Calculated properties

At the r2SCAN level, La3YB4S12 (space group Pm, No. 6) shows a static permittivity of 11.9. At the r2SCAN level, Ag2PbO2 (space group C2/c, No. 15) (-2.4% isotropic strain within the (010) plane) shows a static permittivity of 11.6. At the r²SCAN+D3(BJ) level, Zn6ZrO8 (space group Fm-3m) shows a static permittivity of 24.7. According to PBEsol, Fr2AgAuS2 (space group C2/m, No. 12) has a static permittivity of 8.2. According to PBEsol, HfTiRuPtSb2 (space group Cc, No. 9) (under uniaxial strain of +2.4% in the [010] direction, other dimensions fixed) (remark: doubtful) has a static permittivity of 27.6. At the r2SCAN level, Ba3SrAsSbBr2 (space group Pm, No. 6) (remark: doubtful) shows a static permittivity of 14.6. According to r2SCAN, Cs2K2OI2 (space group I4/mmm, No. 139) has a static permittivity of 6.4. At the PBEsol level, LaYV2O8 (space group I-4m2, No. 119) (12 GPa) shows a static permittivity of 10.7. According to r²SCAN+D3(BJ)-ATM, NbSbP2O10 (space group P4mm, No. 99) (+1.6% isotropic strain within the (001) plane) has a static permittivity of 12.3. At the r²SCAN+D3(BJ)-ATM level, LaHfNbO6 (space group P-31c, No. 163) (+0.5% isotropic strain within the (0001) plane) shows a static permittivity of 29.1. At the r2SCAN level, BaTiO3 (space group R-3, No. 148) shows a static permittivity of 16.8. Experiment gives BaTiO3 (P4mm) a static permittivity of 1200 (at 1 MHz). According to PBEsol, rhombohedral LaGaO3 (space group R-3c) (+3.6% uniaxial strain along [1-100], other dimensions held) has a static permittivity of 41.0. In experiments on unstrained LaGaO3 (orthorhombic, Pnma), the static permittivity is 25 (at 1 MHz). According to PBEsol, Zn3Al2S5Se (space group R3, No. 146) (-1% isotropic strain within the (0001) plane) has a static permittivity of 8.7. According to PBEsol, delafossite YCuO2 (space group R-3m) (-1% biaxial strain in the (11-20) plane) has a static permittivity of 10.9. According to PBEsol, Ga2Te2S (space group Cc, No. 9) has a static permittivity of 10.9. At the PBEsol level, BaSnO3 (space group R-3, No. 148) shows a static permittivity of 13.4. In the lab, BaSnO3 (cubic perovskite, Pm-3m) shows a static permittivity of 18.